DFT results

Calculations on the cleavage of HCOOH* into CHOH* and O* on the (111) face of rhodium predosed with 2.5 Me-amd per square nanometre (1.57 nm² cell, Me-amd: N,N'-dimethylacetamidinate) with r²SCAN+rVV10//rev-vdW-DF2 (remark: not checked against measurements; the slab's lower magnetic state isn't used) yield a reaction energy with each species adsorbed separately of 0.05 eV.